{"compound": "CH3N(CH3)CH2C(CH3)O adsorbed on Ni-terminated δ-Ni2Si(100) (axes b < a < c)", "method": "detailed balance with unit sticking on rev-vdW-DF2", "remark": "this method missed its lab check on binding energies", "log10 of the desorption rate constant in s⁻¹ (200 °C)": -0.7, "log10 of the desorption rate constant in s⁻¹ (300 °C)": 2.9, "log10 of the desorption rate constant in s⁻¹ (400 °C)": 5.3}
{"compound": "SiMe3(OH) adsorbed on bare RuAl(110)", "system": "coverage 1.00 per nm², intact", "method": "r2SCAN+rVV10", "net Bader charge on the adsorbate [e]": 0.00, "work function change on adsorption [eV]": -1.08}
{"compound": "clean (0001) surface of ruthenium", "system": "reaction SiMe3(NHSiMe3) → Si2C5H16N* + CH3* (SiMe3(NHSiMe3) = hexamethyldisilazane), cell footprint 1.01 nm², gas pressure set to 10 Pa", "method": "transition-state theory on rev-vdW-DF2//r2SCAN+rVV10", "remark": "this method missed its lab check on sticking probabilities; with estimated vibrations", "log10 of the net rate per site in s⁻¹, ignoring competing reactions (150 °C)": -0.4, "log10 of the net rate per site in s⁻¹, ignoring competing reactions (250 °C)": -0.9, "log10 of the net rate per site in s⁻¹, ignoring competing reactions (350 °C)": -1.3, "log10 of the net rate per site in s⁻¹, ignoring competing reactions (450 °C)": -1.5}
{"compound": "alpha-gallium nitride", "system": "antisite Ga on the N sublattice (Ga_{N}), charge +4, atom: Ga with 4 N at 2.12 to 2.70 Å and 3 Ga at 2.43 to 2.52 Å, part of the defect", "method": "HSE06 ΔSCF on r2SCAN geometries", "remark": "such values missed their lab check, which had only other elements", "core-level Ga 2p binding-energy shift (relative to the perfect crystal) [eV]": 3.19}
{"compound": "gaseous acetylacetone (enol) (Hacac)", "system": "C atom (bonded to 3 H and C; C-C 1.50 Å), isolated molecule", "method": "r2SCAN on r2SCAN+rVV10 geometries", "Bader charge of C (ground state) [e]": 0.05, "Bader charge of C (with the core hole, counting its charge) [e]": -1.10}
{"compound": "4H-SiC", "space_group": "P63mc", "system": "Ag on Si's site, on the hexagonal site of Si, net spin 1 μB at charge -2 and 0 μB at charge -3, in a metastable form at charge -3", "method": "r2SCAN + one-dimensional multiphonon theory with HSE06 coupling", "remark": "such values missed their lab check badly, and real capture can be far faster", "direct multiphonon capture cross-section at 300 K (electron capture at charge -2) [cm²]": 1.5e-19}
{"compound": "amorphous Ga-Zn-O with Ga:Zn = 1:2", "system": "O atom (neighbours Ga at 1.93 Å (which has 4 O), Ga at 1.97 Å (4 O), Zn at 2.05 Å (4 O), Ga at 2.08 Å (4 O); 2.69 Å from the defect) at an O vacancy (charge +2; the missing O was bonded to 2 Ga and 2 Zn; nearest metals Ga at 2.1 Å, Zn at 2.4 Å, Zn at 2.8 Å, Ga at 3.0 Å and Zn at 3.4 Å)", "method": "LAK on r2SCAN geometries", "remark": "such values missed their lab check; a learned potential made the glass; includes a lasting rearrangement of the glass", "quadrupole coupling C_Q of ¹⁷O [MHz]": -2.26, "field-gradient asymmetry η": 0.71}
{"compound": "diamond cubic silicon", "system": "defect pair of a substitutional Ag dopant and H in an interstitial position (Ag_{Si}–H_{i}), total magnetization (μB): 2 for q = 0, 1 for q = -1", "method": "DD-r2SCAN", "remark": "the spin is unsure; such values missed their lab check", "relaxation energy (charge 0, from the geometry of charge -1) [eV]": 0.14, "Huang Rhys factor (charge 0, from the geometry of charge -1)": 9.3, "effective phonon energy (charge 0, along the 0/-1 configuration coordinate) [meV]": 15, "relaxation energy (charge -1, from the geometry of charge 0) [eV]": 0.13, "Huang Rhys factor (charge -1, from the geometry of charge 0)": 9.2, "effective phonon energy (charge -1, along the 0/-1 configuration coordinate) [meV]": 14}